Calculated properties

Crystal & Space group & Method & Result \\
\hline
Sr3Cu2Si4 & C2/m, no. 12 & r²SCAN & plasma frequency ωp 3.25 eV; rms electron group velocity at EF 4.68 ×10⁵ m/s; ρ0λ product 23.9 ×10⁻¹⁶ Ω m²; lowest Drude plasma frequency 1.79 eV; largest intraband plasma frequency 3.99 eV; resistivity scaling figure of merit ρλ for the best axis 16.9 ×10⁻¹⁶ Ω m² \\
LaRh2GaGe & I4mm & r²SCAN & plasma frequency ωp 4.31 eV; rms electron group velocity at EF 4.96 ×10⁵ m/s; ρ0λ product 15.3 ×10⁻¹⁶ Ω m²; lowest Drude plasma frequency 3.35 eV; largest intraband plasma frequency 5.77 eV; resistivity scaling figure of merit ρλ for the best axis 9.08 ×10⁻¹⁶ Ω m² \\
Ta6Cu8Be15 & Fm-3m & r²SCAN & plasma frequency ωp 1.33 eV; rms electron group velocity at EF 2.23 ×10⁵ m/s; ρ0λ product 71.0 ×10⁻¹⁶ Ω m² \\
BaCuIn3 & I4mm, no. 107 & r²SCAN & plasma frequency ωp 5.27 eV; rms electron group velocity at EF 8.50 ×10⁵ m/s; ρ0λ product 15.4 ×10⁻¹⁶ Ω m²; lowest Drude plasma frequency 4.67 eV; largest intraband plasma frequency 5.54 eV; resistivity scaling figure of merit ρλ for the best axis 13.7 ×10⁻¹⁶ Ω m² \\
Mg2RhIn & I-4m2 & r²SCAN & plasma frequency ωp 5.04 eV; rms electron group velocity at EF 7.20 ×10⁵ m/s; ρ0λ product 14.2 ×10⁻¹⁶ Ω m²; lowest Drude plasma frequency 4.13 eV; largest intraband plasma frequency 5.44 eV; resistivity scaling figure of merit ρλ for the best axis 12.8 ×10⁻¹⁶ Ω m² \\
Pt5TlAs & P4/mmm & r²SCAN & plasma frequency ωp 2.92 eV; rms electron group velocity at EF 5.69 ×10⁵ m/s; ρ0λ product 37.8 ×10⁻¹⁶ Ω m²; lowest Drude plasma frequency 2.76 eV; largest intraband plasma frequency 3.23 eV; resistivity scaling figure of merit ρλ for the best axis 30.0 ×10⁻¹⁶ Ω m² \\
Sc2Pd3Ga5 & Cmc21, no. 36 & r²SCAN & plasma frequency ωp 3.89 eV; rms electron group velocity at EF 5.17 ×10⁵ m/s; ρ0λ product 17.6 ×10⁻¹⁶ Ω m²; lowest Drude plasma frequency 2.13 eV; largest intraband plasma frequency 5.32 eV; resistivity scaling figure of merit ρλ for the best axis 9.73 ×10⁻¹⁶ Ω m² \\
Y3ZnN & Cmcm, no. 63 & r²SCAN & plasma frequency ωp 2.37 eV; rms electron group velocity at EF 3.20 ×10⁵ m/s; ρ0λ product 31.4 ×10⁻¹⁶ Ω m²; lowest Drude plasma frequency 1.41 eV; largest intraband plasma frequency 3.46 eV; resistivity scaling figure of merit ρλ for the best axis 16.7 ×10⁻¹⁶ Ω m² \\
YMnSi2 & Cmcm & r²SCAN & plasma frequency ωp 2.38 eV; rms electron group velocity at EF 3.59 ×10⁵ m/s; ρ0λ product 33.8 ×10⁻¹⁶ Ω m²; lowest Drude plasma frequency 2.19 eV; largest intraband plasma frequency 2.58 eV; resistivity scaling figure of merit ρλ for the best axis 29.7 ×10⁻¹⁶ Ω m² \\
Zr8Sb & I4/mmm & r²SCAN & plasma frequency ωp 2.95 eV; rms electron group velocity at EF 2.79 ×10⁵ m/s; ρ0λ product 17.5 ×10⁻¹⁶ Ω m²; lowest Drude plasma frequency 2.91 eV; largest intraband plasma frequency 2.96 eV; resistivity scaling figure of merit ρλ for the best axis 16.8 ×10⁻¹⁶ Ω m² \\
La4AuIn12 & Im-3m & r²SCAN & plasma frequency ωp 3.53 eV; rms electron group velocity at EF 5.34 ×10⁵ m/s; ρ0λ product 23.4 ×10⁻¹⁶ Ω m² \\
Cu2Si & Cmcm & r²SCAN & plasma frequency ωp 5.37 eV; rms electron group velocity at EF 8.89 ×10⁵ m/s; ρ0λ product 16.0 ×10⁻¹⁶ Ω m²; lowest Drude plasma frequency 4.15 eV; largest intraband plasma frequency 7.08 eV; resistivity scaling figure of merit ρλ for the best axis 9.74 ×10⁻¹⁶ Ω m² \\